DFT results

| Crystal | Space group | Theory | Remark | Result |
|---|---|---|---|---|
| RbBrF2 | P63/mmc, No. 194 | PBE0-1/3+SOC | - | volume 27.6 Å³ per atom |
| NiAsS | Pmn21, No. 31 | SevenNet-l3i5 (machine-learned potential) | without LO-TO splitting | highest phonon wavenumber at q = 0 (without LO–TO splitting) 302 cm-1 |